Computed values

Task: estimate the r²SCAN result for RhY₅ (C2/m, monoclinic).
Answer: formation energy -0.26 eV per atom

Q: What does r²SCAN give for Ag₃AuCa₂Ga₄ (P-4m2, tetragonal)?
A: The states at the Fermi level is 0.40 per eV per atom.